Relaxed structures from a DFT study of an ordered monolayer of the carboxylic acid C9H18O2 (R-COOH → RCOO* + ½ H2, R = octyl) on bare CoSi2(111), ending in a Si-Co-Si trilayer

They can include metastable forms, forms that only their symmetry keeps from distorting, and reference structures, such as a clean host or a free molecule. Many lattices were held, and may come from another functional. Learned potentials proposed many of the starting structures, and made any amorphous part.

A slab (18 C, 9 Co, 34 H, 4 O and 18 Si atoms), relaxed in rev-vdW-DF2 with the first 9 atoms held:
83
Lattice="-5.6293 3.2501 0 0 -6.5001 0 0 0 42" pbc="T T F"
Si -1.876 -3.25 1
Si -3.753 0 1
Si 0 0 1
Co 0 -4.333 1.766
Co -1.877 -1.083 1.766
Co -3.753 2.167 1.766
Si -3.753 -2.167 2.532
Si 0 -2.167 2.532
Si -1.877 1.083 2.532
Si -3.763 -4.307 4.039
Si -5.62 -1.079 4.036
Si -1.875 -1.115 4.021
Co -1.862 -5.419 4.804
Co -3.709 -2.161 5.01
Co -0.067 -2.16 5.018
Si -3.744 0.048 5.376
Si -0.005 -6.469 5.479
Si -1.891 -3.386 5.674
Si -1.888 0.652 7.087
Si -3.71 -2.844 7.273
Si -0.081 -2.828 7.264
Co -3.776 -0.66 7.451
Co -0.018 -0.654 7.651
Co -1.899 -3.814 8.23
Si -5.55 -1.771 8.475
Si -1.958 -1.444 8.5
Si -3.814 1.392 8.482
O -1.76 -3.668 10.202
O -3.689 0.895 10.227
O -5.459 -1.588 10.291
O -2.179 -0.855 10.291
C -0.774 -4.117 10.841
C -2.926 0.038 10.827
C -0.673 -3.72 12.283
H -0.152 -2.743 12.28
C -2.92 0.22 12.324
H -2.467 1.21 12.494
H -1.699 -3.477 12.598
H -3.965 0.375 12.626
H -1.194 -0.93 12.973
H -2.716 -1.8 13.09
H -4.594 -1.561 13.071
H -0.47 -5.672 13.203
C -2.259 -0.808 13.234
C -0.03 -4.67 13.287
C -0.253 -4.107 14.689
C -2.436 -0.332 14.679
H -5.447 0.16 14.742
H -1.34 -3.945 14.826
H -1.994 0.671 14.773
H -3.51 -0.17 14.855
H -2.323 -2.226 15.746
H -0.802 -1.342 15.708
H -0.165 -5.95 15.824
H -4.282 -1.831 15.791
C -1.896 -1.207 15.808
C -5.37 -1.687 15.864
C -0.099 -4.269 17.19
H -1.196 -4.116 17.224
C -2.228 -0.586 17.166
H -3.318 -0.441 17.23
H -5.304 0.004 17.201
H -1.812 0.432 17.205
H -0.659 -1.505 18.346
H -2.178 -2.391 18.363
H -4.201 -1.908 18.448
C -1.756 -1.368 18.388
H -0.089 -6.019 18.467
C -5.291 -1.756 18.455
C -0.077 -4.239 19.712
H -1.17 -4.08 19.683
C -2.141 -0.688 19.703
H -3.232 -0.553 19.73
H -5.27 0.026 19.66
H -1.733 0.333 19.714
H -2.114 -2.453 20.993
C -5.327 -1.636 21.042
H -0.59 -1.548 20.982
C -1.686 -1.438 20.953
H -4.249 -1.841 21.104
H -0.217 -5.841 21.193
H -5.589 -0.981 21.889
H -1.994 -0.912 21.871

A slab (18 C, 9 Co, 34 H, 4 O and 18 Si atoms), relaxed in rev-vdW-DF2 with the first 9 atoms held:
83
Lattice="-5.6293 3.2501 0 0 -6.5001 0 0 0 42" pbc="T T F"
Si -1.876 -3.25 1
Si -3.753 0 1
Si 0 0 1
Co 0 -4.333 1.766
Co -1.877 -1.083 1.766
Co -3.753 2.167 1.766
Si -3.753 -2.167 2.532
Si 0 -2.167 2.532
Si -1.877 1.083 2.532
Si -0.025 -4.343 4.048
Si -1.872 -1.089 4.047
Si -3.759 -4.319 4.05
Co -3.757 -2.126 4.866
Co -5.603 1.066 4.895
Co -1.914 1.063 4.92
Si -5.623 -3.247 5.527
Si -1.88 -3.24 5.531
Si -3.764 -0.023 5.748
Si -3.775 -2.148 7.164
Si -5.61 0.987 7.221
Si -1.96 0.967 7.256
Co -1.908 -3.326 7.785
Co -0.014 -0.062 7.776
Co -3.801 -0.088 8.219
Si -3.776 -4.271 8.521
Si -0.119 -4.471 8.599
Si -1.829 -1.221 8.588
O -1.388 -1.084 10.248
O -3.917 0.134 10.227
O -0.148 -4.364 10.402
C -4.847 -0.364 10.928
O -2.879 -2.363 11.398
C -2.029 -1.48 11.357
C -4.906 0.05 12.372
H -2.001 0.329 12.446
H -5.522 0.961 12.361
H -0.482 -0.507 12.483
C -1.569 -0.684 12.557
H -3.9 0.415 12.618
H -0.872 -4.28 13.391
H -4.942 -1.867 13.407
C -5.413 -0.871 13.488
H -1.583 -2.378 13.878
H -3.066 -1.492 13.862
C -1.979 -1.352 13.857
C -5.066 -0.204 14.834
H -5.49 0.812 14.847
H -3.978 -0.041 14.872
C -1.541 -0.6 15.102
H -0.442 -0.462 15.095
H -1.962 0.424 15.09
H -0.958 -4.319 16.124
H -5.062 -1.948 16.127
C -5.489 -0.927 16.113
H -1.547 -2.337 16.38
H -3.053 -1.463 16.375
C -1.962 -1.318 16.38
C -5.057 -0.175 17.38
H -3.966 -0.027 17.367
H -5.474 0.843 17.365
C -1.537 -0.579 17.643
H -0.44 -0.432 17.627
H -1.962 0.444 17.627
H -0.926 -4.262 18.698
H -5.034 -1.891 18.697
C -5.458 -0.869 18.681
C -1.932 -1.265 18.948
H -1.513 -2.282 18.975
H -3.022 -1.41 18.977
C -5.026 -0.123 19.947
H -3.937 0.023 19.937
H -5.443 0.893 19.938
H -0.372 -0.322 20.091
H -1.889 0.557 20.093
C -1.467 -0.462 20.163
C -5.437 -0.837 21.234
H -0.902 -4.21 21.292
H -4.996 -1.845 21.292
C -1.812 -1.06 21.523
H -1.374 -2.059 21.648
H -2.898 -1.159 21.658
H -5.116 -0.278 22.126
H -1.432 -0.426 22.341

A slab (18 C, 9 Co, 34 H, 4 O and 18 Si atoms), relaxed in rev-vdW-DF2 with the first 9 atoms held:
83
Lattice="-5.6293 3.2501 0 0 -6.5001 0 0 0 42" pbc="T T F"
Si -1.876 -3.25 1
Si -3.753 0 1
Si 0 0 1
Co 0 -4.333 1.766
Co -1.877 -1.083 1.766
Co -3.753 2.167 1.766
Si -3.753 -2.167 2.532
Si 0 -2.167 2.532
Si -1.877 1.083 2.532
Si -0.009 -4.351 4.057
Si -1.896 -1.098 4.059
Si -3.776 2.14 4.053
Co -3.767 -2.195 4.871
Co -0.034 -2.188 4.886
Co -1.872 1.074 4.874
Si -3.758 -0.021 5.603
Si -1.902 -3.27 5.672
Si -0.002 -0.015 5.692
Si -1.793 -5.443 7.183
Si -0.127 -2.227 7.172
Si -3.758 -2.109 7.176
Co -3.744 0.134 7.908
Co -1.971 -3.307 8.007
Co -5.561 3.183 8.043
Si -1.905 -1.025 8.639
Si -5.551 -1.09 8.652
Si -4.249 1.836 9.231
O -2.786 -3.619 9.949
O -0.006 -4.095 10.489
O -2.239 -1.504 10.489
C -2.74 -2.636 10.804
O -4.741 1.222 10.952
C -5.28 0.104 11.283
H -4.414 -2.833 12.048
C -3.309 -2.842 12.173
H -3.081 -3.879 12.475
C -5.574 -0.169 12.735
H -1.037 -3.533 12.818
H -5.205 -1.181 12.958
H -3.202 -0.828 12.972
C -2.853 -1.836 13.232
H -1.759 -1.747 13.222
H -5.43 1.851 13.509
H -3.966 0.902 13.724
C -5.069 0.837 13.759
H -4.431 -2.345 14.633
C -3.327 -2.254 14.626
H -2.967 -3.283 14.829
H -0.999 -2.881 15.162
C -5.531 0.437 15.157
H -5.198 -0.589 15.378
H -3.24 -0.313 15.595
C -2.885 -1.338 15.773
H -1.79 -1.252 15.787
H -5.436 2.396 16.083
C -5.076 1.366 16.276
H -3.971 1.445 16.284
H -4.485 -1.934 17.1
C -3.381 -1.842 17.131
H -3.02 -2.879 17.28
H -1.038 -2.436 17.613
C -5.571 0.895 17.64
H -5.228 -0.134 17.82
H -3.311 0.046 18.202
C -2.984 -0.995 18.344
H -1.89 -0.932 18.425
H -5.514 2.823 18.621
C -5.148 1.793 18.798
H -4.044 1.879 18.821
H -4.675 -1.59 19.531
C -3.575 -1.552 19.643
H -3.264 -2.606 19.753
H -1.117 -2.061 20.097
C -0.025 -1.956 20.149
H -5.282 0.276 20.322
H -3.16 0.307 20.731
C -3.211 -0.777 20.917
H -0.047 -0.041 21.2
H -2.239 -1.079 21.321
C -5.265 2.193 21.321
H -4.169 2.291 21.403
H -3.955 -0.944 21.713
H -0.003 -1.457 22.279

A slab (18 C, 12 Co, 34 H, 4 O and 24 Si atoms), relaxed in rev-vdW-DF2 with the first 12 atoms held:
92
Lattice="-7.5057 0 0 0 -6.5001 0 0 0 42" pbc="T T F"
Si -5.629 -3.25 1
Si -1.876 -3.25 1
Si -3.753 0 1
Si 0 0 1
Co -3.753 -4.333 1.766
Co 0 -4.333 1.766
Co -5.629 -1.083 1.766
Co -1.877 -1.083 1.766
Si -5.629 -5.417 2.532
Si -1.877 -5.417 2.532
Si -3.753 -2.167 2.532
Si 0 -2.167 2.532
Si -5.63 -1.016 4.044
Si -1.872 -1.018 4.042
Si -3.747 -4.39 4.064
Si -0.007 -4.406 4.075
Co -0.004 -2.153 4.765
Co -3.744 -2.14 4.796
Co -5.614 -5.434 5.109
Co -1.895 -5.441 5.135
Si -5.63 -3.188 5.352
Si -1.876 -3.201 5.401
Si -7.504 -0.118 5.756
Si -3.762 -0.129 5.792
Si -0.002 -2.486 7.035
Si -3.733 -2.422 7.106
Si -1.909 -5.956 7.431
Si -5.624 -5.94 7.411
Co -5.603 -3.726 7.485
Co -1.87 -3.723 7.574
Co -7.501 -0.455 8.115
Si -3.759 -4.631 8.445
Co -3.806 -0.49 8.351
Si -7.469 -4.625 8.501
Si -5.713 -1.807 8.641
Si -1.797 -1.734 8.68
O -3.809 -4.537 10.238
O -7.374 -4.107 10.294
O -5.973 -2.285 10.374
O -3.801 -0.289 10.377
C -3.828 -5.656 10.918
C -6.722 -3.183 10.907
H -7.094 -0.928 12.125
C -3.948 -5.537 12.416
H -3.703 -3.389 12.422
C -6.865 -3.068 12.397
H -5.034 -5.588 12.64
H -1.059 -1.735 12.687
H -7.463 -3.91 12.778
H -5.848 -3.141 12.82
C -7.466 -1.708 12.812
H -3.504 -6.444 12.861
H -2.257 -4.275 12.899
C -3.357 -4.258 13.012
H -7.447 -5.73 14.015
C -7.089 -1.349 14.248
H -5.984 -1.293 14.318
H -3.641 -1.921 14.399
C -3.736 -4.079 14.482
H -4.837 -4.168 14.588
C -0.179 -0.032 14.74
H -1.284 -0.108 14.763
H -7.392 -2.163 14.936
H -3.31 -4.903 15.086
C -3.292 -2.737 15.064
H -2.187 -2.679 15.064
H -0.062 -4.02 15.972
C -7.165 -6.14 16.124
H -6.062 -6.04 16.081
H -3.728 -0.333 16.393
H -4.926 -2.552 16.469
C -3.819 -2.492 16.478
H -1.363 -4.95 16.73
C -0.261 -4.851 16.678
H -7.366 -0.466 16.834
H -3.474 -3.307 17.143
C -3.392 -1.148 17.065
H -2.286 -1.092 17.084
H -0.132 -2.344 17.949
H -6.124 -4.375 17.998
C -7.223 -4.481 18.059
H -3.767 -5.222 18.426
H -5.041 -0.915 18.442
C -3.935 -0.895 18.471
C -0.329 -3.198 18.619
H -1.422 -3.292 18.726
H -7.409 -5.319 18.757
C -3.456 -6.07 19.06
H -2.356 -6.045 19.133
H -3.631 -1.728 19.133
H -7.42 -2.947 19.608
H -3.863 -5.898 20.068

A slab (18 C, 12 Co, 34 H, 4 O and 24 Si atoms), relaxed in rev-vdW-DF2 with the first 12 atoms held:
92
Lattice="3.7529 6.5001 0 -3.7529 6.5001 0 0 0 42" pbc="T T F"
Si 0 0 1
Si -1.876 3.25 1
Si 1.877 3.25 1
Si 0 6.5 1
Co 0 2.167 1.766
Co -1.877 5.417 1.766
Co 1.876 5.417 1.766
Co 0 8.667 1.766
Si 0 4.333 2.532
Si -1.877 7.583 2.532
Si 1.876 7.583 2.532
Si 0 10.834 2.532
Si -0.002 2.108 4.056
Si -1.875 5.496 4.059
Si 1.877 5.496 4.059
Si -0.002 8.608 4.056
Co 0.001 4.356 4.774
Co 0.001 10.857 4.775
Co -1.88 7.584 5.079
Co 1.873 7.585 5.076
Si -1.878 3.312 5.345
Si 1.875 3.312 5.346
Si -0.009 6.39 5.729
Si -0.008 12.892 5.727
Si 0.019 3.983 7.086
Si 0.019 10.484 7.088
Si -1.899 7.026 7.38
Si 1.853 7.026 7.379
Co -1.842 9.244 7.476
Co 1.91 9.245 7.476
Co -0.037 6 8.081
Co -0.037 12.502 8.079
Si 0.026 1.837 8.435
Si 0.025 8.336 8.436
Si -1.926 4.73 8.684
Si 1.827 4.73 8.681
O 0.205 2.255 10.206
O 0.206 8.75 10.206
O -2.156 4.058 10.431
O 1.602 4.057 10.43
C 1.005 3.015 10.877
C 1.003 9.514 10.877
H -1.338 7.366 11.787
H 2.416 7.367 11.787
H -3.023 7.013 12.139
H 0.731 7.012 12.138
C 1.247 2.618 12.305
C 1.246 9.117 12.305
C -2.168 7.628 12.467
C 1.585 7.628 12.466
H -1.707 3.259 12.703
H -1.706 9.759 12.704
H 0.335 2.854 12.887
H 0.335 9.353 12.888
H -0.692 5.504 13.453
H 3.061 5.503 13.453
H -2.374 5.222 13.899
H 1.379 5.221 13.899
C -1.796 7.304 13.913
C 1.957 7.304 13.912
C -1.486 5.828 14.154
C 2.267 5.827 14.153
H -0.924 7.913 14.215
H 2.83 7.912 14.214
H -2.618 7.616 14.586
H 1.136 7.615 14.586
H 0.047 3.729 15.179
H 0.048 10.23 15.181
H -1.635 3.449 15.625
C -1.06 5.538 15.594
C 2.692 5.539 15.594
H -1.634 9.949 15.626
H -0.173 6.15 15.84
H -0.174 12.65 15.841
C -0.751 4.067 15.868
C -0.751 10.568 15.869
H -1.854 5.879 16.286
H 1.898 5.879 16.286
H 0.819 1.99 16.866
H 0.817 8.489 16.868
C -0.318 3.796 17.31
C -0.318 10.297 17.311
H -0.834 1.676 17.428
H -0.836 8.178 17.431
H 0.548 4.439 17.549
C 0.039 2.332 17.566
C 0.038 8.833 17.568
H 0.548 10.94 17.55
H -1.121 4.11 18.001
H -1.121 10.611 18.001
H 0.416 2.176 18.589
H 0.415 8.678 18.591

A slab (18 C, 12 Co, 34 H, 4 O and 24 Si atoms), relaxed in rev-vdW-DF2 with the first 12 atoms held:
92
Lattice="3.7529 6.5001 0 -3.7529 6.5001 0 0 0 42" pbc="T T F"
Si 0 0 1
Si -1.876 3.25 1
Si 1.877 3.25 1
Si 0 6.5 1
Co 0 2.167 1.766
Co -1.877 5.417 1.766
Co 1.876 5.417 1.766
Co 0 8.667 1.766
Si 0 4.333 2.532
Si -1.877 7.583 2.532
Si 1.876 7.583 2.532
Si 0 10.834 2.532
Si 1.939 5.378 4.049
Si 0.06 2.119 4.06
Si -1.926 5.445 4.062
Si -0.053 8.687 4.069
Co 0.018 4.327 4.775
Co 1.89 7.562 4.78
Co -1.889 7.574 5.117
Co -0.001 10.836 5.081
Si -1.827 3.218 5.348
Si 0.043 6.476 5.402
Si 1.777 3.3 5.708
Si 3.651 6.564 5.761
Si -0.326 4.511 7.076
Si 1.577 7.724 7.085
Si -2.335 7.843 7.449
Si -0.467 11.108 7.373
Co 1.428 9.971 7.474
Co -0.429 6.734 7.572
Co 1.437 3.501 8.015
Co 3.347 6.748 8.136
Si -2.155 5.529 8.537
Si -0.296 8.857 8.495
Si -0.596 2.529 8.629
Si 1.346 5.738 8.659
O -0.152 9.044 10.229
O -1.771 5.118 10.273
O -0.793 3.045 10.356
O -2.083 7.966 10.765
C -1.278 4.108 10.896
C -1.161 8.714 11.067
H 1.701 4.735 11.849
H -0.298 11.334 11.764
C -1.214 4.173 12.401
C -1.052 9.386 12.409
C -1.126 10.918 12.365
H -2.073 6.144 12.62
H -0.318 6.131 12.55
H -0.337 3.58 12.712
H 1.659 10.12 12.782
H -0.099 9.077 12.878
C -1.187 5.592 12.974
H -1.866 8.99 13.036
H 3.444 6.945 13.398
H 1.681 6.872 13.467
C 2.657 4.959 13.792
C 2.601 6.478 13.943
H -0.181 11.086 14.295
H 1.818 4.512 14.362
C -1.118 5.624 14.504
H -0.287 7.61 14.613
H -2.048 7.558 14.659
H -1.966 5.054 14.926
H -0.205 5.105 14.853
C -1.141 7.055 15.043
H -0.27 2.353 15.24
H 1.715 8.823 15.272
C 2.637 6.864 15.422
C 2.616 8.36 15.723
H 1.782 6.383 15.936
H 3.541 6.421 15.883
H -2.01 9.184 16.52
H -0.248 9.203 16.524
C -1.109 7.218 16.563
H -1.974 6.698 17.019
H -0.209 6.727 16.981
C -1.125 8.694 16.97
H -0.239 4.13 17.148
C -1.114 2.135 17.228
H -2.012 4.122 17.194
C -1.113 3.619 17.583
H -0.225 1.647 17.665
H 1.767 8.141 17.694
H 1.728 4.43 18.422
H -0.249 10.935 18.433
C -1.131 8.939 18.479
H -1.085 3.777 18.673
C -1.138 10.426 18.838
H -2.012 8.443 18.927
H -0.248 8.452 18.933
H -1.145 10.581 19.927

A slab (18 C, 12 Co, 34 H, 4 O and 24 Si atoms), relaxed in rev-vdW-DF2 with the first 12 atoms held:
92
Lattice="-7.5057 0 0 0 -6.5001 0 0 0 42" pbc="T T F"
Si -5.629 -3.25 1
Si -1.876 -3.25 1
Si -3.753 0 1
Si 0 0 1
Co -3.753 -4.333 1.766
Co 0 -4.333 1.766
Co -5.629 -1.083 1.766
Co -1.877 -1.083 1.766
Si -5.629 -5.417 2.532
Si -1.877 -5.417 2.532
Si -3.753 -2.167 2.532
Si 0 -2.167 2.532
Si -3.753 -4.37 4.026
Si -5.654 -1.093 4.029
Si -1.853 -1.094 4.029
Si 0 -4.31 4.08
Co -3.753 -2.241 4.798
Co 0 -2.108 4.888
Co -5.639 -5.422 4.976
Co -1.866 -5.424 4.974
Si -3.753 -0.108 5.355
Si -5.652 -3.216 5.643
Si -1.853 -3.218 5.641
Si -7.504 -6.473 5.819
Si -3.752 -2.109 7.074
Si 0 -2.062 7.195
Si -5.76 -5.302 7.324
Si -1.744 -5.305 7.321
Co -3.752 -6.301 7.522
Co -5.652 -3.123 7.948
Co -1.854 -3.128 7.945
Co -7.504 -6.486 8.322
Si -2.098 -0.977 8.55
Si -3.753 -4.187 8.6
Si -5.398 -0.975 8.559
Si -0.002 -4.136 8.765
O -4.887 -0.914 10.326
O -2.592 -0.901 10.305
O -7.48 -0.107 10.307
O -7.467 -4.365 10.561
C -3.734 -0.941 10.889
C -7.425 -5.586 11.036
H -2.947 -3.184 11.921
H -4.679 -3.135 12.292
H -6.641 -1.293 12.404
C -3.702 -1.194 12.363
C -7.24 -5.724 12.526
C -3.697 -2.72 12.591
H -6.256 -5.266 12.755
H -2.783 -0.754 12.779
H -0.8 -1.074 12.888
H -4.572 -0.733 12.851
H -0.475 -5.076 13.032
C -7.292 -0.664 13.036
H -2.786 -5.086 13.581
C -3.369 -3.057 14.041
H -4.416 -4.942 14.253
C -3.383 -4.552 14.345
H -6.316 -2.861 14.332
H -2.365 -2.653 14.274
C -6.886 -0.782 14.506
H -5.867 -0.367 14.641
H -4.066 -2.534 14.721
H -0.434 -2.616 14.971
C -6.906 -2.224 15.02
H -0.04 -0.153 15.136
H -2.392 -0.447 15.341
C -2.83 -4.863 15.735
H -1.78 -4.514 15.782
C -2.88 -6.337 16.126
H -5.866 -4.477 16.221
H -3.934 -0.175 16.16
C -6.372 -2.383 16.444
H -3.378 -4.268 16.491
H -5.332 -2.006 16.488
C -6.403 -3.829 16.942
H -7.449 -4.19 16.951
H -1.888 -2.248 17.139
H -6.954 -1.742 17.134
H -1.143 -6.32 17.402
C -2.207 -0.115 17.471
C -2.309 -1.576 17.904
H -5.326 -6.134 18.106
H -3.361 -1.868 18.059
H -2.653 -5.963 18.244
C -5.799 -4.016 18.335
H -4.751 -3.663 18.326
C -5.844 -5.466 18.815
H -1.77 -1.762 18.847
H -6.884 -5.822 18.903
H -6.332 -3.366 19.054
H -5.366 -5.585 19.799

A slab (18 C, 15 Co, 34 H, 4 O and 30 Si atoms), relaxed in rev-vdW-DF2 with the first 15 atoms held:
101
Lattice="-9.3821 3.2501 0 0 -6.5001 0 0 0 42" pbc="T T F"
Si -5.629 -3.25 1
Si -1.876 -3.25 1
Si -7.506 0 1
Si -3.753 0 1
Si 0 0 1
Co -3.753 -4.333 1.766
Co 0 -4.333 1.766
Co -5.629 -1.083 1.766
Co -1.877 -1.083 1.766
Co -7.506 2.167 1.766
Si -1.877 -5.417 2.532
Si -7.506 -2.167 2.532
Si -3.753 -2.167 2.532
Si 0 -2.167 2.532
Si -5.629 1.083 2.532
Si -3.718 -4.367 4.039
Si -5.673 -1.123 4.048
Si -7.515 2.194 4.038
Si -0.015 -4.317 4.067
Si -1.831 -1.099 4.052
Co -3.735 -2.233 4.826
Co -5.651 1.086 4.835
Co -7.558 -2.16 4.903
Co -9.341 1.123 4.912
Co -1.873 -5.44 5.028
Si -3.801 -0.078 5.389
Si -5.654 -3.235 5.611
Si -1.826 -3.209 5.679
Si -7.478 0.009 5.715
Si -9.351 -3.243 5.816
Si -3.668 -2.112 7.125
Si -7.481 -2.168 7.217
Si -9.233 1.147 7.223
Si -5.58 1.158 7.157
Si -1.625 -5.316 7.353
Co -3.607 0.169 7.574
Co -5.557 -3.167 7.903
Co -1.757 -3.132 7.994
Co -7.336 -0.018 8.044
Co -9.262 -3.288 8.311
Si -3.676 -4.227 8.586
Si -5.34 -0.976 8.632
Si -1.986 -1.004 8.632
Si -9.273 -0.871 8.739
Si -7.269 2.115 8.781
O -9.217 -2.968 10.285
O -4.776 -0.943 10.4
O -2.488 -0.864 10.373
O -7.249 2.485 10.573
C -8.199 -3.224 10.991
C -3.63 -0.763 10.955
H -8.997 -0.725 11.628
H -4.186 -4.84 11.847
C -8.014 -2.518 12.308
H -6.976 -2.134 12.304
C -3.616 -0.363 12.399
C -9.009 -1.376 12.522
H -5.515 0.692 12.487
H -0.655 -5.03 12.581
C -4.441 0.915 12.626
H -2.568 -0.216 12.7
H -0.266 -1.975 13.042
H -4.03 -1.19 13.005
H -8.056 -3.261 13.127
H -5.058 -3.1 13.433
H -7.668 -0.135 13.675
C -8.698 -0.535 13.758
C -0.289 -2.618 13.945
C -4.181 -4.985 14.005
H -1.325 -3.008 14.006
H -3.122 -4.669 14.067
C -5.089 -3.793 14.297
H -6.138 -4.144 14.355
H -0.896 0.072 14.541
H -8.705 -1.169 14.666
H -4.314 0.744 14.789
H -5.727 -1.203 14.973
H -8.329 1.845 15.133
C -9.368 1.465 15.192
C -0.938 -0.61 15.413
H -3.701 -2.644 15.492
H -1.98 -0.983 15.457
C -4.736 -3.032 15.573
C -5.694 -1.876 15.854
H -6.722 -2.274 15.962
H -1.528 -4.433 16.062
H -0.01 -2.443 16.082
H -4.732 -3.727 16.434
H -6.351 0.774 16.483
H -8.966 -2.712 16.645
C -0.63 0.179 16.687
C -1.57 -5.138 16.909
H -2.616 -5.473 17.004
H -4.311 -0.661 16.984
C -5.337 -1.06 17.095
C -6.314 0.089 17.347
H -7.337 -0.291 17.507
H -0.679 -0.504 17.555
H -1.314 -4.58 17.824
H -5.309 -1.727 17.976
H -6.033 0.679 18.233

A slab (18 C, 15 Co, 34 H, 4 O and 30 Si atoms), relaxed in rev-vdW-DF2 with the first 15 atoms held:
101
Lattice="-9.3821 3.2501 0 0 -6.5001 0 0 0 42" pbc="T T F"
Si -5.629 -3.25 1
Si -1.876 -3.25 1
Si -7.506 0 1
Si -3.753 0 1
Si 0 0 1
Co -3.753 -4.333 1.766
Co 0 -4.333 1.766
Co -5.629 -1.083 1.766
Co -1.877 -1.083 1.766
Co -7.506 2.167 1.766
Si -1.877 -5.417 2.532
Si -7.506 -2.167 2.532
Si -3.753 -2.167 2.532
Si 0 -2.167 2.532
Si -5.629 1.083 2.532
Si -3.734 -4.343 4.042
Si -1.902 -1.108 4.045
Si -9.366 -1.114 4.055
Si -5.616 -1.072 4.061
Si -7.502 2.157 4.051
Co -1.861 -5.437 4.862
Co -7.472 -2.186 4.921
Co -3.78 -2.188 4.903
Co -0.019 -2.182 4.85
Co -5.61 1.119 4.905
Si -1.88 -3.266 5.649
Si -7.509 0.01 5.566
Si -3.747 -0.006 5.666
Si -9.372 3.243 5.651
Si -5.62 -3.235 5.795
Si -1.84 -5.45 7.16
Si -3.76 -2.196 7.217
Si -0.021 -2.181 7.156
Si -5.588 1.144 7.227
Si -7.464 -2.2 7.266
Co -7.484 0.005 7.822
Co -9.361 -3.256 7.949
Co -1.868 -3.267 7.95
Co -3.739 -0.041 7.961
Co -5.601 -3.242 8.244
Si -7.591 2.079 8.645
Si -3.619 -4.445 8.651
Si -9.354 -1.061 8.69
Si -1.84 -1.082 8.674
Si -5.661 -0.976 8.678
O -5.395 -3.309 10.238
O -9.056 -1.18 10.386
O -5.561 -1.081 10.465
C -5.291 -2.268 10.949
O -1.499 -3.55 11.435
C -0.428 -4.143 11.469
H -8.35 -3.239 11.913
H -3.969 -4.331 11.975
C -4.749 -2.368 12.343
H -3.788 -1.813 12.323
C -9.152 -1.393 12.735
H -0.54 -0.18 12.705
C -4.516 -3.812 12.78
C -8.946 -2.914 12.786
H -8.166 -0.899 12.809
H -5.486 -4.333 12.88
H -5.406 -1.803 13.03
H -7.507 1.277 13.399
H -2.844 0.663 13.509
H -0.382 -4.309 13.588
H -2.765 -3.38 13.961
C -3.71 -3.945 14.068
C -8.247 -3.309 14.087
H -7.262 -2.804 14.133
H -9.029 1.186 14.296
C -8.044 1.691 14.275
H -4.344 0.519 14.433
C -3.396 1.09 14.37
H -4.253 -3.493 14.921
H -8.823 -2.914 14.946
H -6.475 -0.545 14.946
H -1.749 -1.033 15.044
H -6.293 1.897 15.524
H -1.64 -5.071 15.592
C -2.591 0.865 15.648
C -7.268 1.375 15.555
H -7.997 -0.647 15.84
C -7.028 -0.112 15.804
C -2.295 -0.61 15.911
H -3.249 -1.17 15.967
H -7.81 1.802 16.421
H -3.141 -5.21 16.512
H -5.454 -2.331 16.521
H -0.675 -2.793 16.582
C -6.253 -0.383 17.094
H -0.534 -0.31 17.13
H -5.283 0.148 17.051
C -1.491 -0.863 17.187
H -6.972 -2.414 17.439
C -1.221 -2.347 17.43
C -6.017 -1.87 17.351
H -2.165 -2.906 17.542
H -6.805 0.059 17.944
H -2.037 -0.437 18.049
H -0.622 -2.513 18.339
H -5.446 -2.04 18.277

A slab (18 C, 15 Co, 34 H, 4 O and 30 Si atoms), relaxed in rev-vdW-DF2 with the first 15 atoms held:
101
Lattice="-9.3821 3.2501 0 0 -6.5001 0 0 0 42" pbc="T T F"
Si -5.629 -3.25 1
Si -1.876 -3.25 1
Si -7.506 0 1
Si -3.753 0 1
Si 0 0 1
Co -3.753 -4.333 1.766
Co 0 -4.333 1.766
Co -5.629 -1.083 1.766
Co -1.877 -1.083 1.766
Co -7.506 2.167 1.766
Si -1.877 -5.417 2.532
Si -7.506 -2.167 2.532
Si -3.753 -2.167 2.532
Si 0 -2.167 2.532
Si -5.629 1.083 2.532
Si -9.359 -1.136 4.046
Si -1.899 -1.136 4.049
Si -3.715 -4.306 4.057
Si -5.62 -1.134 4.05
Si -7.526 2.21 4.061
Co -0.05 -2.191 4.845
Co -5.616 1.095 4.787
Co -1.812 -5.449 4.858
Co -3.783 -2.171 5.047
Co -7.48 -2.167 5.051
Si -7.51 0.063 5.364
Si -3.74 0.051 5.433
Si -1.875 -3.316 5.642
Si -5.644 -3.361 5.725
Si -9.372 3.172 5.695
Si -5.603 0.76 7.107
Si -1.877 -5.783 7.178
Si -0.032 -2.466 7.171
Si -3.786 -2.683 7.334
Si -7.49 -2.637 7.375
Co -7.477 -0.428 7.5
Co -3.763 -0.484 7.601
Co -1.86 -3.66 7.937
Co -0.018 -0.334 8.027
Co -5.668 -3.723 8.073
Si -3.746 -4.867 8.632
Si -5.647 -1.405 8.565
Si -1.892 -1.429 8.614
Si -9.295 -1.338 8.624
Si -7.566 1.58 8.656
O -5.76 -1.026 10.233
O -8.95 -0.879 10.326
O -7.853 1.126 10.38
H -3.576 -2.59 10.512
C -8.288 0.045 10.936
H -4.977 -3.302 11.28
C -4.942 -1.186 11.322
C -4.222 -2.501 11.408
H -2.227 -4.385 11.948
H -7.363 -2.159 11.984
O -4.898 -0.307 12.166
C -8.041 -0.15 12.396
H -7.123 0.404 12.647
H -3.776 -4.836 12.656
C -3.405 -2.711 12.679
H -2.558 -2.002 12.697
C -2.915 -4.157 12.787
H -8.928 -2.099 12.78
C -7.928 -1.634 12.775
H -8.875 0.338 12.941
H -6.359 -3.735 13.484
H -1.395 0.134 13.455
H -4.029 -2.464 13.558
C -2.233 -4.482 14.118
C -7.224 -1.859 14.113
H -6.275 -1.294 14.123
H -1.276 -3.932 14.205
C -6.932 -3.341 14.349
H -2.958 -0.007 14.255
C -1.989 0.521 14.309
H -7.882 2.59 14.365
H -2.866 -4.114 14.95
H -0.472 -1.707 14.925
H -7.835 -1.455 14.943
H -5.265 1.031 14.937
C -6.148 -3.619 15.629
H -5.207 -3.035 15.614
C -1.281 0.171 15.618
H -0.308 -5.804 15.669
H -2.031 -1.851 15.736
C -1.057 -1.332 15.788
C -5.82 1.401 15.822
H -6.762 0.818 15.855
H -4.148 -0.765 16.395
H -6.719 -3.248 16.503
H -1.876 0.55 16.471
H -4.066 -4.803 17.047
C -0.346 -1.703 17.088
C -5.007 1.117 17.085
H -0.191 -2.791 17.169
H -8.742 2.034 17.156
C -4.694 -0.367 17.267
H -5.621 -0.956 17.369
H -0.935 -1.383 17.964
H -5.559 1.493 17.967
H -4.079 -0.551 18.161
